DFT results

Q: What does r2SCAN give for InSe$_{3}$Si (space group R$\bar{3}$, #148)?
A: The electronic contribution to the dielectric constant from r2SCAN is 7.99.

Task: estimate the r2SCAN result for Mg3InB2 (space group P3m1).
Answer: net spin moment 0.0 Bohr magnetons per atom

Q: What does r2SCAN give for Pt3SnS (space group Pm-3m)?
A: The calculated E$_{g}$ is 0.0 eV.

Task: estimate the r2SCAN+rVV10 result for Br$_{2}$O$_{2}$Os (space group I4/mmm, #139).
Answer: net spin moment 0.0 Bohr magnetons per atom

Task: estimate the r2SCAN+U result for Ni$_{7}$O$_{8}$ (space group Fm$\bar{3}$m, #225).
Answer: site magnetic moment (max.) 1.66 Bohr magnetons, J$_{s}$ 0.00 T and energy advantage of parallel spin alignment over the best alternative arrangement -106.6 meV per magnetic atom

Task: estimate the HSE06 result for CaPrSiBr (space group R3m) (remark: 4f levels left out).
Answer: calculated E$_{g}$ 0.9 eV

Q: What does r2SCAN with the gap of HSE06, with independent particles give for Ag$_{2}$O$_{9}$Ti$_{4}$ (space group P$\bar{3}$c1, #165)?
A: The extinction coefficient k of the film at 365 nm is 0.00 and the 365 nm refractive index (RI) of the film is 2.87.

Q: What does r2SCAN give for Be$_{3}$P$_{2}$S$_{2}$Si (space group P$\bar{4}$m2, #115) (carriers: holes, per-atom: 0.1)?
A: The r2SCAN superconducting transition temperature at a doping of 0.1 holes per atom is 1.6 K, the anisotropic T$_{c}$ at a doping of 0.1 holes per atom (r2SCAN) is 1.6 K, the electron-phonon coupling strength calculated with r2SCAN at a hole concentration of 0.1 per atom is 0.44 and the logarithmic average phonon frequency ω$_{log}$ at 0.1 holes per atom in r2SCAN is 25.3 meV.

Task: estimate the r2SCAN result for Cl$_{8}$S$_{3}$SeSn$_{2}$Zn$_{4}$ (space group P2/c, #13).
Answer: net spin moment 0.0 Bohr magnetons per atom

Q: What does HSE06 give for BiInLi$_{2}$S$_{4}$ (space group P2/c, #13)?
A: The calculated direct gap E$_{g}$^dir is 1.89 eV.

Q: What does linear response in PBEsol give for Nb$_{3}$Ti (space group Immm, #71)?
A: The electron-phonon coupling constant is 1.39.

Task: estimate the r2SCAN result for HfNb$_{3}$S$_{8}$ (space group P2/m, #10).
Answer: bandwidth of hyperbolic dispersion 0.24 eV, chroma C* 18, CIE L* 68, colour coordinate a* 3, b* (yellowness/blueness) 17 and smallest principal value of ħω_p 1.20 eV